DFT results

Calculations on Fe₂Ni₅Cu in I4/mmm with r2SCAN yield a minimum Fe–Ni interatomic distance of 2.48 Å, a minimum Ni–Cu interatomic distance of 2.48 Å and a smallest nickel–nickel separation d_min of 2.48 Å. Calculations on Li₂ZnGeSe₄ in Pc with r2SCAN yield a minimum Ge–Se interatomic distance of 2.36 Å, a minimum Zn–Se interatomic distance of 2.44 Å and a minimum Li–Se interatomic distance of 2.51 Å. With r2SCAN, we obtain for YCo₂B₆ in Immm a smallest boron–boron separation d_min of 1.70 Å, a minimum Co–B interatomic distance of 2.02 Å and a minimum Y–B interatomic distance of 2.69 Å. Calculations on Rb₂NaCrI₆ in C2/m with r2SCAN+U+rVV10 yield a minimum Cr–I interatomic distance of 2.77 Å, a minimum Na–I interatomic distance of 3.10 Å and a minimum Rb–I interatomic distance of 3.67 Å. With r2SCAN, we obtain for Sr₂Au₃InGe₄ in P4̄m2 a minimum Au–Ge interatomic distance of 2.53 Å, a minimum In–Ge interatomic distance of 2.75 Å and a minimum Sr–Au interatomic distance of 3.39 Å. Calculations on Hf₃Ni₂PdAl₃ in P6̄2m with r2SCAN yield a minimum Pd–Al interatomic distance of 2.52 Å, a minimum Ni–Al interatomic distance of 2.59 Å and a minimum Hf–Ni interatomic distance of 2.72 Å. With r2SCAN, we obtain for Pd₅Pt₅Al₂ in C2/m a minimum Pt–Al interatomic distance of 2.61 Å, a minimum Pd–Al interatomic distance of 2.64 Å, a smallest platinum–platinum separation d_min of 2.69 Å, a minimum Pd–Pt interatomic distance of 2.70 Å and a smallest palladium–palladium separation d_min of 2.76 Å. With r2SCAN, we obtain for Yb₂Pt₂Pb in P4/mbm a smallest platinum–platinum separation d_min of 2.80 Å, a minimum Yb–Pt interatomic distance of 2.89 Å and a minimum Pt–Pb interatomic distance of 3.03 Å. With r2SCAN+U, we obtain for AgCo(SeO3)2 in Pna21 a minimum Se–O interatomic distance of 1.70 Å, a minimum Co–O interatomic distance of 1.90 Å and a minimum Ag–O interatomic distance of 2.39 Å. Calculations on SrMgZn10 in Pmmm with r2SCAN yield a smallest zinc–zinc separation d_min of 2.54 Å, a minimum Mg–Zn interatomic distance of 2.85 Å and a minimum Sr–Zn interatomic distance of 3.17 Å. With r2SCAN+rVV10, we obtain for KTl₂I₃ in Immm a minimum K–I interatomic distance of 3.48 Å and a minimum Tl–I interatomic distance of 3.48 Å. With r2SCAN, we obtain for Rb4IrO5 in I4 a minimum Ir–O interatomic distance of 1.85 Å and a minimum Rb–O interatomic distance of 2.75 Å. With r2SCAN, we obtain for Ba₂SrAg in Cmcm a minimum Sr–Ag interatomic distance of 3.27 Å and a minimum Ba–Ag interatomic distance of 3.49 Å. With r2SCAN, we obtain for Mg₆Pd₅Au in Cmmm a minimum Mg–Pd interatomic distance of 2.73 Å and a minimum Mg–Au interatomic distance of 2.77 Å. With r2SCAN+rVV10, we obtain for Sr4P in Pm-3m a minimum Sr–P interatomic distance of 3.04 Å and a smallest strontium–strontium separation d_min of 4.30 Å. With r2SCAN, we obtain for LaScP₂ in R3̄m a minimum Sc–P interatomic distance of 2.74 Å and a minimum La–P interatomic distance of 2.96 Å. Calculations on Mg₂Cu₂Ge in C2/c with r2SCAN yield a minimum Cu–Ge interatomic distance of 2.47 Å and a minimum Mg–Cu interatomic distance of 2.71 Å. Calculations on Rb₃LiPtO₄ in C2/c with r2SCAN yield a minimum Pt–O interatomic distance of 1.89 Å, a minimum Li–O interatomic distance of 1.91 Å and a minimum Rb–O interatomic distance of 2.75 Å. With r2SCAN, we obtain for LaRh₃Cu₂ in P6/mmm a minimum Rh–Cu interatomic distance of 2.54 Å and a minimum La–Cu interatomic distance of 3.07 Å. With r2SCAN+U, we obtain for Fe₂V(PO₄)₃ in C2/c a minimum P–O interatomic distance of 1.51 Å, a minimum Fe–O interatomic distance of 1.90 Å and a minimum V–O interatomic distance of 2.04 Å. Calculations on Zr₆RuAs₂ in P6̄2m with r2SCAN yield a minimum Zr–Ru interatomic distance of 2.64 Å and a minimum Zr–As interatomic distance of 2.88 Å. With r2SCAN, we obtain for Mn₆Ga₂₉ in P1̄ a smallest gallium–gallium separation d_min of 2.38 Å and a minimum Mn–Ga interatomic distance of 2.38 Å. With r2SCAN+rVV10, we obtain for C₇H₁₀CuN₂O₆ in P1̄ a minimum H–O interatomic distance of 0.99 Å, a minimum N–H interatomic distance of 1.02 Å, a minimum H–C interatomic distance of 1.09 Å, a minimum C–O interatomic distance of 1.23 Å and a minimum N–Cu interatomic distance of 1.99 Å. Calculations on TlCu4Se3 in P4/mmm with r2SCAN yield a minimum Cu–Se interatomic distance of 2.41 Å and a minimum Tl–Se interatomic distance of 3.43 Å. With r2SCAN, we obtain for Ti₆PtSb in Pm3̄ a smallest titanium–titanium separation d_min of 2.45 Å, a minimum Ti–Pt interatomic distance of 2.83 Å and a minimum Ti–Sb interatomic distance of 2.88 Å. With r2SCAN+U, we obtain for TlFe3F9 in Amm2 a minimum Fe–F interatomic distance of 1.88 Å and a minimum Tl–F interatomic distance of 2.79 Å. With r2SCAN, we obtain for Rb4AgF5 in I4 a minimum Ag–F interatomic distance of 2.47 Å and a minimum Rb–F interatomic distance of 2.69 Å. Calculations on AgScSeS in R3m with r2SCAN yield a minimum Ag–S interatomic distance of 2.43 Å, a minimum Sc–S interatomic distance of 2.56 Å and a minimum Ag–Se interatomic distance of 2.75 Å. With r2SCAN+rVV10, we obtain for Y2SbAs in R-3m a minimum Y–As interatomic distance of 2.93 Å and a minimum Y–Sb interatomic distance of 3.07 Å. With r2SCAN, we obtain for Y₆ZnAl in I4/mmm a minimum Y–Al interatomic distance of 3.12 Å, a minimum Y–Zn interatomic distance of 3.12 Å and a smallest yttrium–yttrium separation d_min of 3.57 Å. With r2SCAN+rVV10, we obtain for Mn3CrTe8 in R-3m a minimum Mn–Te interatomic distance of 2.69 Å and a minimum Cr–Te interatomic distance of 2.70 Å. Calculations on CaNpRh₅P₂ in P4/mmm with r2SCAN yield a minimum Rh–P interatomic distance of 2.30 Å, a minimum Np–Rh interatomic distance of 2.87 Å and a minimum Ca–Rh interatomic distance of 3.07 Å.